{"compound": "rhombohedral Ni10Ge3O16", "space_group": "R-3m", "method": "r2SCAN+U", "mass density [g/cm^3]": 6.18}
{"compound": "monoclinic Ga2IrO5", "space_group": "P2/m", "method": "r2SCAN+rVV10", "mass density [g/cm^3]": 7.73, "energy above the convex hull of competing phases [meV per atom]": 68, "cohesive energy [eV per atom]": 5.13, "Fermi-level density of states [per eV per atom]": 0.13}
{"compound": "monoclinic Sn3S5", "space_group": "Cc", "method": "r2SCAN+rVV10", "mass density [g/cm^3]": 3.89, "energy above the convex hull of competing phases [meV per atom]": 152, "cohesive energy [eV per atom]": 3.59}
{"compound": "MgMn2Se3", "space_group": "P63/mcm", "method": "r2SCAN", "mass density [g/cm^3]": 5.11, "energy above the convex hull of competing phases [meV per atom]": 30, "cohesive energy [eV per atom]": 3.71}
{"compound": "GeSiN2S", "space_group": "P21/c", "method": "r2SCAN+rVV10", "mass density [g/cm^3]": 3.71, "energy above the convex hull of competing phases [meV per atom]": 61, "cohesive energy [eV per atom]": 5.05}
{"compound": "InTaF3", "space_group": "P-3", "method": "r2SCAN", "mass density [g/cm^3]": 6.12, "energy above the convex hull of competing phases [meV per atom]": 99, "cohesive energy [eV per atom]": 5.01, "Fermi-level density of states [per eV per atom]": 0.12}
{"compound": "CrIr2", "space_group": "Cmcm", "method": "r2SCAN", "mass density [g/cm^3]": 17.67, "cohesive energy [eV per atom]": 6.15, "Fermi-level density of states [per eV per atom]": 0.721}
{"compound": "orthorhombic Sc5MgSi", "space_group": "Pbcm", "method": "r2SCAN", "mass density [g/cm^3]": 2.89, "energy above the convex hull of competing phases [meV per atom]": 94, "cohesive energy [eV per atom]": 4.01, "Fermi-level density of states [per eV per atom]": 1.03}
{"compound": "Co3In3P4", "space_group": "Cmc21", "system": "no spin", "method": "r2SCAN+rVV10", "mass density [g/cm^3]": 6.58, "cohesive energy [eV per atom]": 3.93, "Fermi-level density of states [per eV per atom]": 0.489}
{"compound": "tetragonal Ba2MoTcO6", "space_group": "P4/mmm", "method": "r2SCAN", "mass density [g/cm^3]": 7.08, "energy above the convex hull of competing phases [meV per atom]": 37, "cohesive energy [eV per atom]": 5.83, "Fermi-level density of states [per eV per atom]": 0.17}
{"compound": "monoclinic Bi2VO4", "space_group": "P2/m", "method": "r2SCAN+U+rVV10", "mass density [g/cm^3]": 8.36, "energy above the convex hull of competing phases [meV per atom]": 141, "Fermi-level density of states [per eV per atom]": 0.08}
{"compound": "monoclinic HfGa", "space_group": "C2/c", "system": "non-spin-polarized", "method": "r2SCAN", "mass density [g/cm^3]": 11.08, "cohesive energy [eV per atom]": 5.11, "Fermi-level density of states [per eV per atom]": 0.436}